Computed values

[r2SCAN meta-GGA] ordered Sn0.5Ge0.5STe, free-standing 2D crystal (remark: doubtful): vacuum work function = 5.28 eV
[MS2] (11-20)-oriented Ta2CAl surface (R-3m), d_slab = 6.2 Å: vacuum work function = 3.78 eV
[GGA-PBE] tin antimonide (SnSb), (100)-oriented slab, ~15 Å thick, outermost Sn replaced by Ge: vacuum work function = 4.39 eV
[rVV10] B2CTe (R3m), free-standing 2D crystal, 3 ML (remark: doubtful): vacuum work function = 4.31 eV
[GGA-PBEsol] tantalum (Ta), (110)-oriented slab, thickness ≈ 14 Å: vacuum work function = 4.83 eV
[r2SCAN meta-GGA] AlCu, (11-20)-oriented slab, thickness ≈ 8 Å: vacuum work function = 4.20 eV
[DFT-LDA] (11-20)-oriented NiAs-type zirconium monotelluride surface, d_slab = 3.7 Å: vacuum work function = 3.85 eV
[r2SCAN meta-GGA] (100)-oriented Sr4PdPb surface (Pmn21), d_slab = 10.7 Å: vacuum work function = 2.57 eV
[r2SCAN meta-GGA] (100)-oriented SrSnP surface (P4/nmm), d_slab = 8.6 Å: vacuum work function = 3.34 eV
[r2SCAN meta-GGA] (100)-oriented CaMnBi2 surface (P4/nmm), d_slab = 9.0 Å (remark: not the ground state; doubtful): vacuum work function = 3.69 eV
[GGA-PBE] (100)-oriented RuCuAl4 surface (I422), d_slab = 8.9 Å: vacuum work function = 4.40 eV
[optB88-vdW] TiS (P-6m2), (11-20) surface, 8.2 Å film: vacuum work function = 4.02 eV
[GGA-PBE] (110)-oriented tetragonal lanthanum dicarbide surface (I4/mmm), d_slab = 8.4 Å: vacuum work function = 2.45 eV
[GGA-PBEsol] (11-20)-oriented Li2ZnSi3 surface (P3m1), d_slab = 8.1 Å: vacuum work function = 4.12 eV
[GGA-PBE] Ir2Ni, (0001)-oriented slab, thickness ≈ 13 Å, indexed as {111} in the underlying cubic cell, Pd substituted for the outermost Ir: vacuum work function = 5.11 eV
[GGA-PBEsol] FeNiB2 (Amm2), (010) surface, 7.1 Å film: vacuum work function = 4.80 eV
[GGA-PBE] (11-20)-oriented TiMoN2 surface (P-6m2), d_slab = 8.7 Å: vacuum work function = 4.00 eV
[DFT-LDA] TiTaSi4, (110)-oriented slab, ~8 Å thick, indexed on the ordered crystal's axes, outermost Si replaced by Ge: vacuum work function = 4.46 eV
[r2SCAN meta-GGA] calcium monosilicide (CaSi), (001)-oriented slab, ~10 Å thick, outermost Ca replaced by Sr: vacuum work function = 2.87 eV
[GGA-PBEsol] (001)-oriented Co3Pd2 surface (C2/m), d_slab = 8.2 Å: vacuum work function = 4.51 eV
[GGA-PBEsol] (100)-oriented Zr3RhCu2 surface (Cmmm), d_slab = 4.5 Å: vacuum work function = 3.68 eV
[WC] (110)-oriented ordered W0.5Mo0.5Si2 surface (Cmme), d_slab = 3.9 Å: vacuum work function = 4.94 eV
[DFT-LDA] NaBi, (110)-oriented slab, approximately 14 Å thick, {100} in cubic notation: vacuum work function = 3.35 eV
[GGA-PBEsol] PdAu, (11-20)-oriented slab, thickness ≈ 8 Å, indexed as {110} in the underlying cubic cell, Ni substituted for the outermost Pd: vacuum work function = 4.94 eV